DFT results

formula & space group & functional & result \\
\hline
Rb$_6$OSe$_2$ & P$\bar{3}$m1 & r²SCAN+rVV10 & closest Rb–O contact distance 2.68 Å; closest Rb–Se contact distance 3.50 Å \\
calcium triphosphide (CaP$_3$) & C2/m & DFT-HSE06 & calculated E$_g$^dir 0.84 eV; calculated SOC-corrected band gap 0.66 eV \\
CrMnRh6 & P-6m2 & DFT-r2SCAN & V/N 14 Å3/atom \\
MnNiCu$_2$ & P4/mmm & DFT-r2SCAN & Mn 3d PDOS at E$_F$ (states/eV/Mn atom) 0.13; Ni 3d PDOS at E$_F$ (states/eV/Ni atom) 0.17; Cu 3d PDOS at E$_F$ (states/eV/Cu atom) 0.070 \\
K$_2$Li$_2$CeO$_4$ & C2/m & r²SCAN shifted to the HSE06 gap & refractive index (589 nm, 12° from c) 1.77; refractive index along the b axis at 589 nm 1.87; real part of the refractive index at 589 nm with the electric field 10° off the a axis 1.88 \\
Mg16InAl12 & Cm & DFT-r2SCAN & per-atom electron population of the occupied In(5s) states 1.4; E$_F$-referenced center of mass of the occupied In 5s partial DOS -5.67 eV; per-atom electron population of the occupied In(5p) states 2.8; E$_F$-referenced center of mass of the occupied In 5p partial DOS -3.43 eV; per-atom electron population of the occupied Al(3p) states 3.0; E$_F$-referenced center of mass of the occupied Al 3p partial DOS -3.30 eV \\
BaTcO$_4$ & I4$_1$/a & DFT-HSE06 & size of the largest magnetic moment inside any technetium atomic sphere 0.43 μ_B \\
SrPdCu$_2$ & Pmmn & DFT-r2SCAN & width of the photon-energy range with hyperbolic dispersion 0.00 eV; interband ε$_2$ averaged over 800–2500 nm 25 \\
PtCu$_5$Au$_6$ & Immm & DFT-r2SCAN & interband ε$_2$ averaged over 800–2500 nm 24 \\
BiSc$_3$Te$_2$ & I4/mmm & r²SCAN+rVV10 & elastic stiffness constant C$_{11}$ 114 GPa; elastic stiffness constant C$_{12}$ 70.2 GPa; elastic stiffness constant C$_{13}$ 19.9 GPa; elastic stiffness constant C$_{33}$ 164 GPa; elastic stiffness constant C$_{44}$ 23.2 GPa; elastic stiffness constant C$_{66}$ 72.4 GPa \\
C$_8$H$_{12}$BiCu$_2$I$_5$N$_4$ & P$\bar{1}$ & r²SCAN+rVV10 & valence-band separation E$_{v1}$ − E$_{v2}$ 0.01 eV \\
GdAg3P2S8 & C2/c & DFT-r2SCAN & magnetisation μ$_{0M}$ 0.26 T \\